Calculated properties

Si on C's site at the Si core of the basal 90° Shockley partial in SiC [P63mc] (4H polytype, Burgers vector 1/3⟨1-100⟩, line along ⟨11-20⟩, glide plane (0001), core structure: glide set, with the double-period reconstruction, one defect per 12.3 Å of line) was studied in HSE06 on r2SCAN geometries (remark: the same calculation in r2SCAN missed its lab check in Si), where its binding energy to the dislocation (positive if they attract, charge 0) equals 2.36 eV and its binding energy to the dislocation (positive if they attract, charge +1) equals 2.72 eV.

N-site Se at an a+c mixed threading dislocation (TMD) in AlN [#186] (slip vector 1/3⟨11-23⟩, slip plane (11̄00), line sense [0001], minimum-energy core found, single defect in a cell 10.0 Å long along the line) was studied in r²SCAN (remark: this method missed its lab check in Si; the core shifts or is rebuilt, so it depends on the defects' spacing; may not be converged with the cell's size), where its binding energy to the dislocation (positive if they attract, Fermi level at mid-gap, charge 0 at the core and +1 in the bulk) equals 3.58 eV, its binding energy to the dislocation (positive if they attract, charge +1) equals 3.14 eV and its binding energy to the dislocation (positive if they attract, charge 0) equals 5.72 eV.

Within HSE06 on r2SCAN geometries, substitutional Ir on the Si site at the interstitial-type Frank partial dislocation in Si [#227] (Burgers vector 1/3⟨111⟩, line along ⟨110⟩, fault plane (111), core structure: 5/7 ring, with every atom fourfold, one defect per 15.4 Å of line) (remark: the same calculation in r2SCAN missed its lab check) is found to have a binding energy to the dislocation (positive if they attract, Fermi level 0.19 eV above the valence band) of 1.01 eV and a binding energy to the dislocation (positive if they attract, Fermi level 0.8 eV above the valence band) of 1.47 eV.

Within r²SCAN, As-site Si impurity at the Lomer edge dislocation with Ga core in AsGa [#216] (Burgers vector 1/2⟨110⟩, line along ⟨110⟩, glide plane (001), core structure: 5/7 ring, one defect per 16.0 Å of line) (remark: this method missed its lab check in Si; may be much too strong, as the cell's other dislocations add to the shear; includes the potential of a charged line, which depends on the cell; the crystal between the cell's cores is strongly sheared) is found to have a binding energy to the dislocation (positive if they attract, Fermi level 0.24 eV above the valence band) of 0.11 eV and a binding energy to the dislocation (positive if they attract, Fermi level 0.37 eV above the valence band) of 0.11 eV.

Fe on an interstitial site at the Shockley partial with a 90° angle between Burgers vector and dislocation line in Ge [#227] (Burgers vector 1/6⟨112⟩, line along ⟨110⟩, glide plane (111), core structure: glide set, with the double-period reconstruction, one defect per 16.1 Å of line) was studied in HSE06 on r2SCAN geometries (remark: the same calculation in r2SCAN missed its lab check in Si; an electronic state is unsure), where its binding energy to the dislocation (positive if they attract, Fermi level 0.04 eV above the valence band) equals 0.25 eV and its binding energy to the dislocation (positive if they attract, Fermi level 0.61 eV above the valence band) equals 0.43 eV.